Simulation summary

We ran r2SCAN+rVV10 shifted to the HSE06 gap on CaCl2·2H2O [Pbcn] and found that its index of refraction for a-polarized light (589 nm) is 1.60, its index of refraction for b-polarized light (589 nm) is 1.60 and its refractive index nc at 589 nm is 1.61.

We ran r2SCAN shifted to the HSE06 gap on CsMnTiS3 [P-1] and found that its refractive index at 589 nm nearly normal to the ac plane is 2.28, its principal refractive index at 589 nm (12° from a) is 2.67 and its refractive index at 589 nm nearly normal to the ab plane is 3.31.

When InLiCs2Sb2 [Ibam] is calculated with r2SCAN+rVV10 shifted to the HSE06 gap, the index of refraction for a-polarized light (589 nm) is 3.54, the index of refraction for b-polarized light (589 nm) is 3.26 and the refractive index nc at 589 nm is 3.68.

When C10H15Cl2N3Zn [P-1] is calculated with r2SCAN+rVV10 shifted to the HSE06 gap, the refractive index at 34° from [001] at a wavelength of 589 nm is 1.61, the principal refractive index at 589 nm (16° from a) is 1.77 and the refractive index at 56° from [001] at a wavelength of 589 nm is 1.88.

When Ga2Fr2As2Se [C2/m] is calculated with r2SCAN+rVV10 shifted to the HSE06 gap, the refractive index at 589 nm nearly normal to the ab plane is 3.00, the principal refractive index at 589 nm (9° from a) is 3.37 and the index of refraction for b-polarized light (589 nm) is 3.38.

We ran r2SCAN shifted to the HSE06 gap on BaPdSe2O6 [C2/c] and found that its principal refractive index at 589 nm (28° from a) is 1.77, its refractive index at 29° from [001] at a wavelength of 589 nm is 1.98 and its index of refraction for b-polarized light (589 nm) is 2.01.

When Sr4Sn3VO12 [Fmmm] is calculated with r2SCAN+U shifted to the HSE06 gap, the index of refraction for a-polarized light (589 nm) is 1.97, the index of refraction for b-polarized light (589 nm) is 2.00 and the refractive index nc at 589 nm is 1.99.

We ran r2SCAN+rVV10 shifted to the HSE06 gap on TbSm2Na3Te6 [C2/m] and found that its index of refraction at 589 nm for light polarized perpendicular to the ab-plane is 2.78, its index of refraction for b-polarized light (589 nm) is 3.11 and its index of refraction for a-polarized light (589 nm) is 3.11.

When Nb2O5 (B, C2/c) is measured, the refractive index is 2.64 (at 632.8 nm). When niobium pentoxide (Nb2O5) [C2] is calculated with r2SCAN shifted to the HSE06 gap, the index of refraction for b-polarized light (589 nm) is 2.34, the principal refractive index at 589 nm (9° from a) is 2.51 and the refractive index at 589 nm nearly normal to the ab plane is 2.70.

We ran r2SCAN+rVV10 shifted to the HSE06 gap on K4Ac3PuS8 [R-3m] and found that its ordinary index no at 589 nm (E ⊥ c) is 2.10 and its refractive index nc at 589 nm is 1.98.

We ran r2SCAN+U shifted to the HSE06 gap on NiLiRb2F6 [I4/mmm] and found that its ordinary index no at 589 nm (E ⊥ c) is 1.63 and its refractive index nc at 589 nm is 1.52.

When Gd2RbCsS4 [P-6m2] is calculated with r2SCAN+rVV10 shifted to the HSE06 gap, the ordinary index no at 589 nm (E ⊥ c) is 2.33 and the refractive index nc at 589 nm is 2.23.

We ran r2SCAN+rVV10 shifted to the HSE06 gap on C9H4CoN2O4 [P2_1/c] and found that its refractive index at 15° from [001] at a wavelength of 589 nm is 1.69, its index of refraction for b-polarized light (589 nm) is 1.82 and its principal refractive index at 589 nm (48° from a) is 2.02.

When LuOAt [P4/nmm] is calculated with r2SCAN+rVV10 shifted to the HSE06 gap, the ordinary index no at 589 nm (E ⊥ c) is 2.49 and the refractive index nc at 589 nm is 2.27.

We ran r2SCAN+rVV10 shifted to the HSE06 gap on Bi3LaS6 [P2_1/m] and found that its refractive index at 589 nm nearly normal to the ab plane is 3.48, its index of refraction for b-polarized light (589 nm) is 3.55 and its principal refractive index at 589 nm (3° from a) is 3.59.

When NiBF5 [C2/c] is calculated with r2SCAN+U shifted to the HSE06 gap, the index of refraction for b-polarized light (589 nm) is 1.41, the refractive index along a* (λ = 589 nm) is 1.41 and the refractive index nc at 589 nm is 1.44.

We ran r2SCAN+U+rVV10 shifted to the HSE06 gap on Cr2LiRb3Br9 [P-3m1] and found that its ordinary index no at 589 nm (E ⊥ c) is 2.07 and its refractive index nc at 589 nm is 1.84.

When ScYCs2Te4 [P2/m] is calculated with r2SCAN+rVV10 shifted to the HSE06 gap, the index of refraction at 589 nm for light polarized perpendicular to the ab-plane is 2.73, the index of refraction for b-polarized light (589 nm) is 3.06 and the index of refraction for a-polarized light (589 nm) is 3.06.

When NpCr2Li3S6 [C2/m] is calculated with r2SCAN shifted to the HSE06 gap, the principal refractive index at 589 nm (32° from a) is 2.67, the index of refraction at 589 nm for light polarized perpendicular to the ab-plane is 2.63 and the real part of the refractive index at 589 nm with the electric field 32° off the b axis is 3.29.

When TiLa2CaO6 [R-3] is calculated with r2SCAN shifted to the HSE06 gap, the ordinary index no at 589 nm (E ⊥ c) is 2.15 and the refractive index nc at 589 nm is 2.10.

When PbK4O4 [P-1] is calculated with r2SCAN shifted to the HSE06 gap, the refractive index at 50° from [001] at a wavelength of 589 nm is 1.79, the real part of the refractive index at 589 nm with the electric field 9° off the b axis is 1.81 and the principal refractive index at 589 nm (43° from a) is 1.85.

When Ca2SrAs2 [P-3m1] is calculated with r2SCAN+rVV10 shifted to the HSE06 gap, the ordinary index no at 589 nm (E ⊥ c) is 2.99 and the refractive index nc at 589 nm is 3.08.

When Rb4K2Fe2O5 [C2/m] is calculated with r2SCAN+U shifted to the HSE06 gap, the index of refraction for b-polarized light (589 nm) is 1.82, the principal refractive index at 589 nm (43° from a) is 1.84 and the refractive index at 43° from [001] at a wavelength of 589 nm is 1.88.

When La2Ba9S12 [C2/m] is calculated with r2SCAN+rVV10 shifted to the HSE06 gap, the index of refraction for b-polarized light (589 nm) is 2.24, the index of refraction for a-polarized light (589 nm) is 2.24 and the index of refraction at 589 nm for light polarized perpendicular to the ab-plane is 2.25.

We ran r2SCAN+rVV10 shifted to the HSE06 gap on SnAu2BaS4 [C222_1] and found that its index of refraction for a-polarized light (589 nm) is 3.07, its index of refraction for b-polarized light (589 nm) is 2.75 and its refractive index nc at 589 nm is 3.08.

We ran r2SCAN+rVV10 shifted to the HSE06 gap on TlBrCl4 [C2/c] and found that its index of refraction for b-polarized light (589 nm) is 1.89, its refractive index at 20° from [001] at a wavelength of 589 nm is 1.91 and its principal refractive index at 589 nm (25° from a) is 2.44.

When PuRa2N3 [Cmcm] is calculated with r2SCAN shifted to the HSE06 gap, the index of refraction for a-polarized light (589 nm) is 2.97, the index of refraction for b-polarized light (589 nm) is 2.59 and the refractive index nc at 589 nm is 2.32.

We ran r2SCAN+U+rVV10 shifted to the HSE06 gap on TiMgI4 [P2/m] and found that its index of refraction at 589 nm for light polarized perpendicular to the ab-plane is 2.12, its index of refraction for a-polarized light (589 nm) is 2.19 and its index of refraction for b-polarized light (589 nm) is 2.20.

We ran r2SCAN+U shifted to the HSE06 gap on CaFe2Sb2P6O24 [R-3] and found that its ordinary index no at 589 nm (E ⊥ c) is 1.72 and its refractive index nc at 589 nm is 1.73.

We ran r2SCAN+rVV10 shifted to the HSE06 gap on CsLi2BiI6 [R-3] and found that its ordinary index no at 589 nm (E ⊥ c) is 2.23 and its refractive index nc at 589 nm is 2.14.

We ran r2SCAN+rVV10 shifted to the HSE06 gap on TaAc2NaS6 [R-3] and found that its ordinary index no at 589 nm (E ⊥ c) is 3.15 and its refractive index nc at 589 nm is 3.61.

When CeRb2P2S7 [C2] is calculated with r2SCAN+rVV10 shifted to the HSE06 gap, the refractive index at 26° from [001] at a wavelength of 589 nm is 1.93, the index of refraction for b-polarized light (589 nm) is 2.01 and the principal refractive index at 589 nm (16° from a) is 2.04.